Simulation summary

| formula | case | theory | remark | initial-state O 1s core-level binding energy shift relative to the O average in the defect-free film [eV] | initial-state contribution to the O 1s binding energy shift, referenced to the same atom with no defect present [eV] |
|---|---|---|---|---|---|
| a-InGaZnO4 model prepared by cooling at 270 K/ps | O atom (bonded to 1 Ga and 3 Zn; 3.99 Å from the defect) at an O vacancy holding one H (charge -1; as H on metal; the missing O was bonded to 1 In, 1 Ga and 2 Zn; nearest metals Ga at 1.9 Å, Zn at 2.1 Å, In at 2.3 Å, Ga at 2.4 Å and Zn at 2.5 Å) | DFT (r2SCAN) | not checked against measurements; a learned potential made the glass; metals trap two of the electrons, and in HSE06 such forms are almost never as stable as charge +1; without the cell's charged background, about 0.2 eV higher per unit of positive charge; with the core hole its sign may differ | 0.01 | 0.11 |